First-principles data

single Cr atom adsorbed at a close-packed step of Al(100) by transition-state theory on RPBE with r2SCAN+rVV10's prefactor (remark: the same calculation in r2SCAN+rVV10 missed its lab check on barriers) -> Γ_edge per path for hops along the step foot at 25 °C 1e+07 s⁻¹, Γ_edge per path for hops along the step foot at 100 °C 1.3e+08 s⁻¹, Γ_edge per path for hops along the step foot at 250 °C 2.5e+09 s⁻¹, Γ_edge per path for hops along the step foot at 400 °C 1.3e+10 s⁻¹
single Co atom adsorbed at a close-packed step of Pd(100) by transition-state theory on RPBE with PBEsol's prefactor (remark: the same calculation in r2SCAN+rVV10 missed its lab check on barriers; the slab's magnetism may be an artefact) -> Γ_edge per path for hops along the step foot at 25 °C 220 s⁻¹, Γ_edge per path for hops along the step foot at 100 °C 28000 s⁻¹, Γ_edge per path for hops along the step foot at 250 °C 6.7e+06 s⁻¹, Γ_edge per path for hops along the step foot at 400 °C 1.4e+08 s⁻¹